Computed values

DFT (PBEsol) gives a (101) slab of Fe2RuZr3 (#123) (thickness t = 9.0 Å) an average nearest-neighbour interatomic distance of 2.586 angstrom, a height difference between the highest and lowest nuclei in the film of 7.764 angstrom and a minimum interatomic distance of 2.469 angstrom.
hybrid DFT (HSE06) predicts that a (010) slab of ordered ZnSe0.5Te0.5 (#8) (thickness t = 8.3 Å) has an average nearest-neighbour interatomic distance of 2.471 angstrom, a height difference between the highest and lowest nuclei in the film of 6.891 angstrom and a minimum interatomic distance of 2.401 angstrom.
HSE06+D3 gives an isolated sheet of ordered MoSe1.75S0.25 (#160) (layer number N = 1) an average nearest-neighbour interatomic distance of 2.465 angstrom, a thickness t measured between outermost atomic centres of 3.350 angstrom and a lattice parameter along the a axis of 6.497 angstrom.
DFT (r2SCAN) predicts that the (001) surface of PdAsS (P213) (8.9 Å film) has an average nearest-neighbour interatomic distance of 2.327 angstrom, a height difference between the highest and lowest nuclei in the film of 7.357 angstrom and a minimum interatomic distance of 2.230 angstrom.
hybrid DFT (HSE06) predicts that a (110) slab of Au2Cs3Br (#123) (thickness t = 5.9 Å) has an average nearest-neighbour interatomic distance of 3.662 angstrom, a height difference between the highest and lowest nuclei in the film of 3.129 angstrom and a minimum interatomic distance of 3.658 angstrom.
DFT (r2SCAN) gives a (100) slab of FeVTa6 (#139) (thickness t = 6.7 Å) an average nearest-neighbour interatomic distance of 2.661 angstrom, a height difference between the highest and lowest nuclei in the film of 4.464 angstrom and a minimum interatomic distance of 2.503 angstrom.
DFT (r2SCAN) gives the (110) surface of Au8Sb (I4/mmm) (12.6 Å film) an average nearest-neighbour interatomic distance of 2.864 angstrom, a height difference between the highest and lowest nuclei in the film of 10.64 angstrom and a minimum interatomic distance of 2.829 angstrom.
DFT (PBEsol) predicts that a (100) slab of Ga5Mn2 (roughly 9 Å in thickness, outermost Ga sites occupied by In) has an average nearest-neighbour interatomic distance of 2.532 angstrom, a thickness t measured between outermost atomic centres of 8.326 angstrom and a first-neighbor distance from a substitutional site to the film's host atoms of 2.786 angstrom.
DFT (r2SCAN) gives a (10-11) slab of Y2Mg4Ca3 (#164) (thickness t = 12.9 Å) an average nearest-neighbour interatomic distance of 3.281 angstrom, a height difference between the highest and lowest nuclei in the film of 12.37 angstrom and a minimum interatomic distance of 3.088 angstrom.
DFT (PBEsol) predicts that a (10-10) slab of CrTiAs (#189) (thickness t = 22.7 Å) has an average nearest-neighbour interatomic distance of 2.454 angstrom, a height difference between the highest and lowest nuclei in the film of 21.15 angstrom and a minimum interatomic distance of 2.332 angstrom.
DFT (r2SCAN) gives a (101) slab of YMg4Ca5 (#123) (thickness t = 15.2 Å) an average nearest-neighbour interatomic distance of 3.431 angstrom, a height difference between the highest and lowest nuclei in the film of 14.75 angstrom and a minimum interatomic distance of 3.305 angstrom.
DFT (r2SCAN) predicts that the (100) surface of HfPd5Cu2 (I4/mmm) (10.0 Å film) has an average nearest-neighbour interatomic distance of 2.611 angstrom, a height difference between the highest and lowest nuclei in the film of 8.068 angstrom and a minimum interatomic distance of 2.532 angstrom.
r2SCAN+D3(BJ) gives a sheet of PdSeS (P3m1) (1 layer) an average nearest-neighbour interatomic distance of 2.431 angstrom, a thickness t measured between outermost atomic centres of 2.602 angstrom and a lattice parameter along the a axis of 3.580 angstrom.
hybrid DFT (HSE06) gives a (100) slab of TiCdNa2O4 (#82) (thickness t = 5.1 Å) an average nearest-neighbour interatomic distance of 1.936 angstrom, a height difference between the highest and lowest nuclei in the film of 3.441 angstrom and a minimum interatomic distance of 1.779 angstrom.
hybrid DFT (HSE06) predicts that a (001) slab of SrPS4 (#2) (thickness t = 14.9 Å) has an average nearest-neighbour interatomic distance of 2.190 angstrom, a height difference between the highest and lowest nuclei in the film of 14.17 angstrom and a minimum interatomic distance of 1.994 angstrom.
DFT (r2SCAN) gives a (11-20) slab of CrAuTe2 (#166) (thickness t = 5.9 Å) an average nearest-neighbour interatomic distance of 2.599 angstrom, a height difference between the highest and lowest nuclei in the film of 4.018 angstrom and a minimum interatomic distance of 2.517 angstrom.
DFT (r2SCAN) gives the (001) surface of AuZn (P213) (10.0 Å film) an average nearest-neighbour interatomic distance of 2.587 angstrom, a height difference between the highest and lowest nuclei in the film of 8.210 angstrom and a minimum interatomic distance of 2.562 angstrom.
DFT (PBEsol) gives a (001) slab of trinickel phosphide (Ni3P) (roughly 10 Å in thickness, outermost Ni sites occupied by Cu) an average nearest-neighbour interatomic distance of 2.229 angstrom, a thickness t measured between outermost atomic centres of 8.854 angstrom and a first-neighbor distance from a substitutional site to the film's host atoms of 2.263 angstrom.
DFT (PBEsol) gives a (110) film of IrNiCuAl (about 8 Å thick, with Co for the outermost Al) an average nearest-neighbour interatomic distance of 2.447 angstrom, a thickness t measured between outermost atomic centres of 6.689 angstrom and a first-neighbor distance from a substitutional site to the film's host atoms of 2.363 angstrom.
DFT (PBEsol) predicts that a (101) slab of Sr2Sb2Te (thickness t ≈ 12 Å (ordered-cell indices), As substitution at the outermost Sb sites) has an average nearest-neighbour interatomic distance of 3.058 angstrom, a thickness t measured between outermost atomic centres of 10.81 angstrom and a first-neighbor distance from a substitutional site to the film's host atoms of 2.772 angstrom.
DFT (PBEsol) predicts that a (101) slab of SnZn2Ag2 (#127) (thickness t = 10.7 Å) has an average nearest-neighbour interatomic distance of 2.640 angstrom, a height difference between the highest and lowest nuclei in the film of 9.830 angstrom and a minimum interatomic distance of 2.501 angstrom.
DFT (r2SCAN) predicts that a (100) slab of GaCu2BaS4 (#121) (thickness t = 9.5 Å) has an average nearest-neighbour interatomic distance of 2.355 angstrom and a minimum interatomic distance of 2.196 angstrom.
DFT (r2SCAN) gives a (10-10) slab of Sn2Ga3PtY3 (#189) (thickness t = 12.5 Å) an average nearest-neighbour interatomic distance of 2.787 angstrom, a height difference between the highest and lowest nuclei in the film of 10.90 angstrom and a minimum interatomic distance of 2.582 angstrom.
DFT (PBEsol) gives a (100) slab of Sn4CdTe5 (#87) (thickness t = 4.9 Å) an average nearest-neighbour interatomic distance of 2.909 angstrom, a height difference between the highest and lowest nuclei in the film of 4.124 angstrom and a minimum interatomic distance of 2.882 angstrom.
DFT (PBEsol) predicts that a (11-20) film of ZnSnSbBi (about 9 Å thick (on the ordered crystal's own axes), with P for the outermost Bi) has an average nearest-neighbour interatomic distance of 2.568 angstrom, a thickness t measured between outermost atomic centres of 6.806 angstrom and a first-neighbor distance from a substitutional site to the film's host atoms of 2.336 angstrom.
DFT (r2SCAN) gives a (110) slab of Ni2PdFeMn2 (#99) (thickness t = 3.9 Å) an average nearest-neighbour interatomic distance of 2.436 angstrom, a height difference between the highest and lowest nuclei in the film of 2.199 angstrom and a minimum interatomic distance of 2.324 angstrom.
DFT (r2SCAN) gives a (10-10) slab of Zn2AuY3 (#164) (thickness t = 13.0 Å) an average nearest-neighbour interatomic distance of 2.983 angstrom, a height difference between the highest and lowest nuclei in the film of 11.56 angstrom and a minimum interatomic distance of 2.926 angstrom.
r2SCAN+D3(BJ) predicts that an isolated sheet of ordered Zr0.25Ti0.75Te2 (#166) (layer number N = 1) has an average nearest-neighbour interatomic distance of 2.790 angstrom, a thickness t measured between outermost atomic centres of 3.487 angstrom and a lattice parameter along the a axis of 7.649 angstrom.
DFT (r2SCAN) gives a (11-20) slab of CuNiSrSi (#160) (thickness t = 6.1 Å) an average nearest-neighbour interatomic distance of 2.477 angstrom, a height difference between the highest and lowest nuclei in the film of 4.733 angstrom and a minimum interatomic distance of 2.247 angstrom.
DFT (r2SCAN) gives a (11-20) slab of NiRhSi4 (#166) (thickness t = 3.9 Å) an average nearest-neighbour interatomic distance of 2.325 angstrom, a height difference between the highest and lowest nuclei in the film of 2.216 angstrom and a minimum interatomic distance of 2.266 angstrom.
DFT (r2SCAN) gives a (11-20) slab of Al3Cu2Ag3 (#160) (thickness t = 5.7 Å) an average nearest-neighbour interatomic distance of 2.557 angstrom, a height difference between the highest and lowest nuclei in the film of 4.239 angstrom and a minimum interatomic distance of 2.404 angstrom.
hybrid DFT (HSE06) gives a (11-20) slab of HgCd2O3 (#166) (thickness t = 5.1 Å) an average nearest-neighbour interatomic distance of 2.065 angstrom, a height difference between the highest and lowest nuclei in the film of 3.678 angstrom and a minimum interatomic distance of 1.947 angstrom.